Within r2SCANh, Zn<sub>8</sub>HgMg<sub>15</sub>Se<sub>16</sub>S<sub>8</sub> (P1, #1) is found to have a cell volume per atom of 23.9 Å^3/atom.
Within r2SCAN meta-GGA, Al<sub>8</sub>Ga<sub>8</sub>Ag<sub>16</sub>OSe<sub>31</sub> (P1, #1) is found to have a cell volume per atom of 24.3 Å^3/atom.